{"compound": "wurtzite AlP", "system": "[1-100] axis strained uniaxially by +2%", "method": "DFT-PBEsol", "E(ε) − E(0) [meV per atom]": 3.109, "axial stress under uniaxial loading (tensile positive) [GPa]": 2.452}
{"compound": "Mg4VN4", "space_group": "P-43m", "system": "under biaxial strain of +2.4% in the (001) plane, other dimensions fixed", "method": "DFT-PBEsol", "density of states N(E) averaged over approximately EF ± 0.2 eV [states/eV per atom]": 0.335, "spin polarization near the Fermi level [%]": 99.83, "maximum local spin moment [μ_B]": 1.012, "E(ε) − E(0) [meV per atom]": 13.11, "average in-plane stress (tensile positive) [GPa]": 7.026}
{"compound": "Cd2HgS2Se", "space_group": "P3m1", "system": "ε_biax = -0.8% in the (0001) plane", "method": "DFT-PBE", "remark": "without LO-TO splitting", "highest phonon wavenumber at q = 0 (without LO–TO splitting) [cm⁻¹]": 270}
{"compound": "InGaO3", "space_group": "R-3", "system": "[1-100] axis strained uniaxially by -0.8%", "method": "DFT-PBEsol", "remark": "doubtful", "harmonic mean of the directional hole effective masses [mₑ]": 1.652}